At the DFT-HSE06 level, CuGeBiTe (R3m) shows a DOS near E_F (about ±0.2 eV) of 0.083 states/eV per atom.